Calculated properties

Formula, Symmetry, Case, Theory, Remark, Result
CH3CH(CH3)OH on the hfac-covered Rh(111) surface (1.3 hfac nm⁻²), -, "1.57 nm² cell, hfac: hexafluoroacetylacetonate", rev-vdW-DF2, this method missed its lab check on clean surfaces, "surface binding energy of the adsorbate, Eb (negative if bound) -1.34 eV"
reaction Ti(N(CH3)2)2Cl2* → Ti(CH3NCH2)(N(CH3)2)Cl2* + H* on Al-terminated γ-TiAl(110) precovered with 3.7 CH3CH(CH2)CH3 per nm², -, 1.37 nm² cell, rev-vdW-DF2, "this method missed its lab check on clean surfaces' barriers; the surface itself rearranges; the barrier may be too high, as the path starts above the reactants' lowest state; the layer rearranges into a higher form than its reference, and a lower one may exist; may include a further rebuilding of the surface", Ea from the adsorbed reactant 2.07 eV
SiH3N(CH3)2 adsorbed on Si-terminated TaSi2(10-12) precovered with 6.5 I per nm², -, 1.53 nm² cell, rev-vdW-DF2, this method missed its lab check on clean surfaces; the surface itself rearranges; an adsorbed state may be short-lived; it may split as it lands; the search may have missed a lower arrangement of the layer, "surface binding energy of the adsorbate, Eb (negative if bound) -0.44 eV"
reaction MoH2Cp2(g) + Si2H6(g) → MoSi2(s) + 2 CpH(g) + 3 H2(g), -, -, optB88-vdW//rev-vdW-DF2, "this method missed its lab check, putting depositions too far uphill", "reaction energy without zero-point or thermal corrections -1.34 eV; Gibbs reaction energy at 200 °C, all gases at 1 bar each -3.08 eV; Gibbs reaction energy at 300 °C, all gases at 1 bar each -3.44 eV; Gibbs reaction energy at 400 °C, all gases at 1 bar each -3.79 eV"
CH3N(CH2)CH2CH2N(ads) → CH2N(CH2)CH2CH2N(ads) + H(ads) on CoSi2(110) with mixed Co/Si termination, -, -, rev-vdW-DF2, not checked against measurements, reaction energy at infinite separation of the adsorbed species 0.31 eV
interstitial O near the a-HfO2/a-In3GaZn2O8 interface, -, "5.1 Å into the amorphous HfO2 from interface 1, bonded to 3 Hf + 1 O at charge +2, bonded to 3 Hf at charge -2", HSE06 hybrid DFT, one site in one model; includes a wider rearrangement of the stack; the defect moves or rebonds away from this site; this method missed its lab check, 0/-2 trap level above the valence band edge of amorphous In3GaZn2O8 1.13 eV; depth of the (0/-2) defect level below the conduction band edge of amorphous In3GaZn2O8 1.13 eV; 0/-2 trap level above the valence band edge of amorphous HfO2 1.57 eV; depth of the (0/-2) defect level below the conduction band edge of amorphous HfO2 3.98 eV
"HfO2(-111) (monoclinic), bare then modified, O ⟶ 2 Cl at 0.8 nm⁻²", -, "recoil ejection of HfCl from the surface, kick along the outward normal to the group HfCl as a whole with ligands that it shared with its neighbours, which has 6 Hf-O and 1 Cl-Hf bonds to the surface and whose Hf lies 2.45 Å below the highest atom, 1.31 nm² cell at 0 K, one trajectory after a recoil of 19.76 eV, the departing fragment being the kicked atoms with any ligands that hung on them, less any that have broken away", r²SCAN molecular dynamics, -, force pulling the departing fragment back at t = 115.48 fs 3.24 eV/Å; force pulling the departing fragment back at t = 136.21 fs 1.54 eV/Å; force pulling the departing fragment back at t = 161.86 fs 3.33 eV/Å; force pulling the departing fragment back at t = 194.52 fs 1.25 eV/Å; force pulling the departing fragment back at t = 226.91 fs -0.60 eV/Å; force pulling the departing fragment back at t = 256.91 fs -0.80 eV/Å
H-terminated Si(110) (one H per surface Si atom), -, "etch step (*Si)SiF3 + F2(g) → *SiF + SiF4(g) (F2 breaking the last Si-Si back bond; once the site has reacted with 2 HF), 1.25 nm² cell", HSE06-D3(BJ)//r²SCAN+rVV10, not checked against measurements; may include the relief of strain in an etched pit, energy of the separated products relative to the separated reactants -8.93 eV
the aqueous cleavage of the Si-N bond of Si(CH2SiH3)(OH)2-NHSiH3 (a cluster model of SiCN) by OH⁻ with N(CH3)4⁺, -, "3 further explicit waters, etchant at 1 mol/L, its parts already together, associative path", ωB97M-V/SMD//B3LYP-D4, this method missed its lab check; the change with temperature is unreliable; ωB97M-V's Si-N barriers are far below those from measured etch rates, "free energy of activation ΔG_act (80 °C, max. rise from reactants or any prior minimum) 69.4 kJ mol⁻¹; decadic logarithm of the Eyring–Polanyi rate per bond in s⁻¹ at 80 °C with the pre-formed etchant complex at 1 mol dm⁻³ 2.6"
amorphous In2O3, -, "O atom (bonded to 4 In; 2.58 Å from the defect) at interstitial H (charge -1; as H on metal; nearest metals In at 1.8 Å, In at 2.0 Å, In at 2.9 Å, In at 3.1 Å and In at 3.1 Å)", r2SCAN meta-GGA, such values missed their lab check; a learned potential made the glass; usually not the lowest form at this charge; includes a lasting rearrangement of the glass, ¹⁷O NMR quadrupolar coupling parameter C_Q 1.78 MHz; electric field gradient asymmetry parameter 0.37
gas-phase formation of Pt(CH3O)2F4 and HF from Pt(CH3O)F5 and CH3OH by protonolysis, -, -, ωB97X-D3(BJ), "a species has a lower, rearranged form", r(Pt–F) of the reacting bond in the first reactant 1.86 Å; first-reactant Mayer bond order for the Pt–F bond that undergoes reaction 0.87; Hirshfeld charge q_Pt in reactant 1 0.91 e
Rh(CH2CHCH2)(CO)2 on the Al/Rh-terminated (110) surface of RhAl at an initial CH2CHCH2 coverage of 2.0 nm⁻², -, 1.01 nm² cell, optB88-vdW//rev-vdW-DF2, the same calculation in rev-vdW-DF2 missed its lab check on clean surfaces, "surface binding energy of the adsorbate, Eb (negative if bound) -2.79 eV; ΔE_ads relative to the clean surface (positive = weaker adsorption) 0.11 eV"
single layer of SnS-type PbSnSeTe with Sn and Se in the upper sublayer and Pb and Te in the lower sublayer, -, "in a form with no polar shift, on its own relaxed lattice", DFT-LDA, not checked against measurements, energy referenced to the polar state 26.00 meV per 4-atom cell
In_2 on single-layer MoSe2, -, "lowest form found, unreacted with the surface", HSE06+D3(BJ)//r²SCAN+rVV10, the same calculation in r2SCAN+rVV10 missed its lab check, "Eb/n relative to isolated adatoms (positive = attractive) 0.03 eV; energy required to detach a single atom from the cluster onto the bare surface as an isolated adatom 0.06 eV; cohesive energy per atom of the adsorbed cluster, including its bonding to the surface, vs. free atoms (positive = bound) 1.55 eV"
Al-site Zn near the a-Al2O3/a-InGaZnO4 interface, -, "4.9 Å into the amorphous Al2O3 from interface 2, at a site bonded to 5 O", HSE06 hybrid DFT, one site in one model; shallow levels aren't counted, preferred charge state for a Fermi level at the valence band top of amorphous InGaZnO4 1 e; stable charge state with the Fermi level at the conduction band minimum of a-InGaZnO4 -1 e
"aqueous conversion of [Hg(NH2OH)2(H2O)3]²⁺ (distorted square pyramidal, singlet, ligand bound by 2 amine N, protonated at O on N ×2) to [Hg(NH2OH)2(H2O)2]²⁺ (seesaw, singlet, ligand bound by 2 amine N, protonated at O on N ×2)", -, "balanced by liquid water; ligand, in any protonation state: hydroxylamine", PBE0-D3(BJ)/SMD//B3LYP-D4 with no outer waters, not checked against measurements, standard Gibbs energy change at 25 °C 3.6 kJ mol⁻¹
hydroxylated (101) face of α-cristobalite (SiO2) bearing 4.9 Q³ silanols per nm², -, "etch step (*NH)SiF(CH3)2 + H2O(g) → *NH2 + SiF(CH3)2(OH)(g) (H2O breaking the last Si-N back bond), 1.63 nm² cell", r²SCAN+rVV10, not checked against measurements, energy of adsorption before reaction (negative = favourable) -0.58 eV; energy of the separated products relative to the separated reactants -0.09 eV; reaction energy from separated reactants to adsorbed products -0.73 eV; desorption energy of the gas-phase product 0.64 eV
F diffusion along the Σ13 (510)[001] STGB in bcc W, -, -, DFT (PBEsol), the same calculation in r2SCAN missed its lab check, activation energy for migration of interstitial F along [001] 0.63 eV; activation energy for migration of interstitial F along [1-50] 3.43 eV
the aqueous cleavage of the Ge-H bond of GeH(GeH3)2-H (a cluster model of germanium) by NH2O⁻, -, "3 further explicit waters, etchant at 1 mol/L, associative path", ωB97M-V/SMD//B3LYP-D4, this method missed its lab check, "reactant complex (RC) electronic energy relative to infinitely separated reactants -25.9 kJ mol⁻¹; electronic energy of the intermediate (IM, adduct) relative to the separated-reactant asymptote 20.6 kJ mol⁻¹; electronic energy of the second transition state relative to the separated reactants (Ge-H breaks and 2 H transfers) 77.3 kJ/mol; electronic energy of the product complex relative to the isolated reactants -8.7 kJ mol⁻¹"
AlN, -, "substitutional zinc on the aluminum site, charge 0, spin 1/2, about C3v symmetry, nucleus: Al with 4 N at 1.89 to 1.90 Å, 2.89 Å from the atom with the most spin", DD-PBE0 on HSE06 geometries, -, ²⁷Al quadrupolar coupling constant 1.33 MHz; Voronoi atomic spin population ρ -0.003 electrons
ZrC, Fm-3m, Fe migration by the interstitial mechanism, optB86b-vdW on r²SCAN geometries, -, local magnetic moment on Fe in the transition state 0.65 μ_B
rearranged form of amorphous Al2O3 with F, -, "one impact of a neutral 25 eV Ar atom, incident along the normal, aimed at a point 0.1 Å from the highest Al atom, on a line that passes 0.84 Å from F 1.3 Å above the top and 0.10 Å from Al at the top, slab at 0 K, depths below the host's highest atom, negative above it", r²SCAN molecular dynamics, "one trajectory, not a mean; a learned potential made the glass", projectile kinetic energy at 1.2 fs 25.02 eV; projectile kinetic energy at 7.1 fs 24.87 eV; projectile kinetic energy at 13 fs 23.35 eV; projectile kinetic energy at 20.4 fs 14.85 eV; projectile kinetic energy at 29.5 fs 9.28 eV; projectile kinetic energy at 41.2 fs 3.07 eV
"bare cubic TaN(100), distorted", -, "O atom (bonded to H and C, and to Ta of the surface) of intact adsorbed EtCOOH, coverage 0.65 per nm²", r²SCAN ΔSCF on r²SCAN+rVV10 geometries, "its lab check passed, but had no case like this; the thin slab distorts; the surface is metastable, as it has a lower form; the slab is probably too thin, so it may be 0.4 eV off; at best metastable, as a reacted form is lower", BE(O 1s) relative to the Fermi edge with single-line experimental calibration 533.73 eV
rutile TiO2 with 1 Pb_Ti and 2 H_i per 16-f.u. cell, -, "lowest arrangement found, stress-free, space group P1, the ideal rutile cell's axes a ≤ b", DFT (PBEsol), "the same calculation in r2SCAN+rVV10 missed its lab check; the rutile cell can't hold a distortion that may lower it; the cell is polar, so this may be a frozen ferroelectric's response; the gap is narrow, which makes responses unsure; undoped rutile TiO2 comes out much too soft", soft-mode fraction of the ionic dielectric constant along a 0.21; fraction of the b-axis ionic permittivity due to the soft mode 0.12; fractional soft-mode contribution to ε_ion along c 0.30